Calculated properties

an O vacancy with added N near the interface of amorphous HfO2 on amorphous SiO2 (model 2), 1.0 Å into the amorphous HfO2 from interface 1 | r²SCAN (remark: one site in one model; not checked against measurements) | binding energy of N relative to a free N atom (positive if bound), charge state +1 before and after binding 3.49 eV | binding energy of N relative to a free N atom (positive if bound), charge state 0 before and after binding 6.07 eV | N binding energy with E_F at the conduction band edge of a-HfO2 (free-atom reference, positive = bound) 9.26 eV